Computed values

the reaction Rh(MeCp)(chd)* + O* → Rh(MeCp)* + cyclo[CH(O)CHCH2CH2CHCH]* on Rh(211) precovered with 7.9 O per nm² (1.78 nm² cell, chd: 1,3-cyclohexadiene) was studied in rev-vdW-DF2 (remark: the layer rearranges into a higher form than its reference, and a lower one may exist; the barrier may be too low, as DFT didn't follow the whole path; an earlier saddle may be higher), where its Rh-C distance in the transition state (breaking bond) equals 3.14 Å, its C-O distance in the transition state (forming bond) equals 1.75 Å, its magnitude of the transition state's imaginary frequency (rigid slab) equals 543 cm-1, its net Bader charge on the adsorbate in the transition state equals -0.15 e and its zero-point correction to the forward barrier equals -0.10 eV.
bond scission in Rh(CH₂CHCH₂)(CO)₂* to give Rh(CO)₂* and CH₂CHCH₂* on the RhAl(110) slab terminated by Al and Rh and precovered with rhodium at 15.8 atoms/nm² (periodic surface cell of 1.01 square nanometres) was studied in rev-vdW-DF2 (remark: the saddle is mainly another motion than the bond's breaking), where its Rh-C distance in the transition state (breaking bond) equals 2.23 Å, its magnitude of the transition state's imaginary frequency (rigid slab) equals 200 cm-1, its net Bader charge on the adsorbate in the transition state equals -0.45 e and its zero-point correction to the forward barrier equals -0.11 eV.